Calculated properties

crystal	space group	system	method	remark	result
one rhodium atom on free-standing monolayer 1H-MoS₂ with a vacancy of one molybdenum and all its six sulfur neighbours	-	-	r²SCAN+rVV10	this method missed its lab check; includes a lasting relaxation of the sheet; the empty opening is metastable	adsorption energy at the most stable site, relative to the isolated atom (positive = bound) 7.21 eV; ΔE at the most stable site vs. bulk Rh -1.42 eV; energy at the most stable site relative to an adatom on the pristine sheet -4.22 eV
one iron atom on free-standing monolayer 1H-WS₂ with a vacancy of one tungsten and all its six sulfur neighbours	-	-	HSE06+rVV10 on r²SCAN+rVV10 geometries	the same calculation in r2SCAN+rVV10 missed its lab check; the empty opening is metastable	adsorption energy at the most stable site, relative to the isolated atom (positive = bound) 5.68 eV; energy at the most stable site relative to an adatom on the pristine sheet -5.05 eV
single indium atom on free-standing graphene with a divacancy whose 4 rim carbons each carry one H	-	-	RPBE on r²SCAN+rVV10 geometries	the same calculation in r2SCAN+rVV10 missed its lab check	adsorption energy at the most stable site, relative to the isolated atom (positive = bound) 0.38 eV; transition-state energy for penetration relative to the free atom 2.87 eV; energy at the most stable site relative to an adatom on the pristine sheet -0.01 eV; energy of the penetration transition state referenced to the adatom on the pristine sheet 3.24 eV
single Mn atom on unsupported graphene with a 5-7-7-5 Stone-Wales defect	-	-	HSE06+rVV10 on r²SCAN+rVV10 geometries	the same calculation in r2SCAN+rVV10 missed its lab check	adsorption energy at the most stable site, relative to the isolated atom (positive = bound) 0.75 eV; transition-state energy for penetration relative to the free atom 3.67 eV; energy at the most stable site relative to an adatom on the pristine sheet -0.72 eV; energy of the penetration transition state referenced to the adatom on the pristine sheet 3.71 eV
one Zn atom on a freestanding ML h-BN membrane with a single N-site vacancy (V_N)	-	-	r²SCAN+rVV10	this method missed its lab check	adsorption energy at the most stable site, relative to the isolated atom (positive = bound) 0.52 eV; transition-state energy for penetration relative to the free atom 2.81 eV; ΔE at the most stable site vs. bulk Zn 1.17 eV; relative energy of the pass-through transition state (zero: Zn atom in its bulk) 4.50 eV; energy at the most stable site relative to an adatom on the pristine sheet -0.38 eV; energy of the penetration transition state referenced to the adatom on the pristine sheet 2.95 eV
Cu	No. 225	interstitial O paired with Cl substituting for Cu, supercell of 108 sites, d_pair = 2.57 Å, no host neighbors in common, CN(O–Cu) = 5	RPBE on rescaled r²SCAN geometries	not checked against measurements	pair binding energy (positive when binding is favorable) 0.444 eV
one Cr atom on free-standing graphene with a six-atom hole (one ring) whose 6 rim atoms are replaced by O	-	-	r²SCAN+rVV10	this method missed its lab check	adsorption energy at the most stable site, relative to the isolated atom (positive = bound) 1.44 eV; ΔE at the most stable site vs. bulk Cr 2.31 eV; energy at the most stable site relative to an adatom on the pristine sheet -1.02 eV
one V adatom on unsupported monolayer graphene bearing a divacancy in the 555-777 configuration	-	-	r²SCAN+rVV10	this method missed its lab check	adsorption energy at the most stable site, relative to the isolated atom (positive = bound) 2.87 eV; transition-state energy for penetration relative to the free atom -0.01 eV; ΔE at the most stable site vs. bulk V 2.04 eV; relative energy of the pass-through transition state (zero: V atom in its bulk) 4.90 eV; energy at the most stable site relative to an adatom on the pristine sheet -1.79 eV; energy of the penetration transition state referenced to the adatom on the pristine sheet 1.07 eV
one Li atom on free-standing monolayer 1H-WSe2 with two Se vacancies, one in each face and as close as they can be	-	-	RPBE on r²SCAN+rVV10 geometries	the same calculation in r2SCAN+rVV10 missed its lab check	adsorption energy at the most stable site, relative to the isolated atom (positive = bound) 1.80 eV; energy at the most stable site relative to an adatom on the pristine sheet -1.12 eV
one Ni atom on free-standing monolayer h-BN with a four-atom hole (one N and its three neighbours) whose 6 rim atoms each carry one H	-	-	rev-vdW-DF2 on r²SCAN+rVV10 geometries	the same calculation in r2SCAN+rVV10 missed its lab check; a lower state that displaces an atom of the sheet isn't counted	adsorption energy at the most stable site, relative to the isolated atom (positive = bound) 0.78 eV; energy at the most stable site relative to an adatom on the pristine sheet 0.33 eV
single Cu atom on freestanding monolayer 1H-MoS₂ with one Mo and three adjacent S atoms removed from the upper face	-	-	rev-vdW-DF2 on r²SCAN+rVV10 geometries	the same calculation in r2SCAN+rVV10 missed its lab check	adsorption energy at the most stable site, relative to the isolated atom (positive = bound) 3.67 eV; energy at the most stable site relative to an adatom on the pristine sheet -2.32 eV
one Ni adatom on free-standing monolayer 1H-MoS₂ with a pore made by emptying the three S columns around one ring	-	-	HSE06+rVV10 on r²SCAN+rVV10 geometries	the same calculation in r2SCAN+rVV10 missed its lab check	adsorption energy at the most stable site, relative to the isolated atom (positive = bound) 3.70 eV; transition-state energy for penetration relative to the free atom -2.67 eV; energy at the most stable site relative to an adatom on the pristine sheet -1.40 eV; energy of the penetration transition state referenced to the adatom on the pristine sheet -0.36 eV
Ni adatom on a free-standing 1H-WS₂ monolayer containing a single top-layer S vacancy	-	-	RPBE on r²SCAN+rVV10 geometries	the same calculation in r2SCAN+rVV10 missed its lab check	adsorption energy at the most stable site, relative to the isolated atom (positive = bound) 3.58 eV; transition-state energy for penetration relative to the free atom 1.52 eV; energy at the most stable site relative to an adatom on the pristine sheet -1.21 eV; energy of the penetration transition state referenced to the adatom on the pristine sheet 3.89 eV
one Co adatom on unsupported graphene with one missing C atom, under 6% biaxial tension	-	-	HSE06+rVV10 on r²SCAN+rVV10 geometries	the same calculation in r2SCAN+rVV10 missed its lab check	adsorption energy at the most stable site, relative to the isolated atom (positive = bound) 6.86 eV; transition-state energy for penetration relative to the free atom -5.63 eV; energy at the most stable site relative to an adatom on the pristine sheet -6.15 eV; energy of the penetration transition state referenced to the adatom on the pristine sheet -4.92 eV
one Sn atom on a free-standing octahedral (1T) HfS₂ monolayer missing one S atom from its upper face	-	-	r²SCAN+rVV10	this method missed its lab check	adsorption energy at the most stable site, relative to the isolated atom (positive = bound) 2.97 eV; transition-state energy for penetration relative to the free atom 0.97 eV; ΔE at the most stable site vs. bulk Sn 0.42 eV; relative energy of the pass-through transition state (zero: Sn atom in its bulk) 4.36 eV; energy at the most stable site relative to an adatom on the pristine sheet -1.03 eV; energy of the penetration transition state referenced to the adatom on the pristine sheet 2.92 eV
one Bi atom on a free-standing octahedral (1T) ZrS₂ monolayer missing one S atom from its upper face	-	-	RPBE on r²SCAN+rVV10 geometries	the same calculation in r2SCAN+rVV10 missed its lab check; may not be converged	adsorption energy at the most stable site, relative to the isolated atom (positive = bound) 1.67 eV; transition-state energy for penetration relative to the free atom 1.70 eV; energy at the most stable site relative to an adatom on the pristine sheet -1.38 eV; energy of the penetration transition state referenced to the adatom on the pristine sheet 1.99 eV